DFT results

Q: What does DFT-PBEsol give for La3AsS2 [Immm]?
A: The density of states within about 0.2 eV of the Fermi energy is 0.451 states/eV per atom, the GH is 44.35 GPa, the isotropic Young's modulus in the Voigt–Reuss–Hill (VRH) scheme is 112.8 GPa, the Hill-averaged Poisson ratio is 0.272, the longitudinal sound velocity vl (polycrystalline) is 4.878 km s⁻¹ and the S-wave velocity of the polycrystalline material is 2.729 km s⁻¹.